{"formula": "c-BN", "case": "C-for-B substitution next to a B vacancy, q = -2, point group Cs", "xc": "HSE06 at r²SCAN's lattice", "d_min(C–N) at the defect [Å]": 1.395}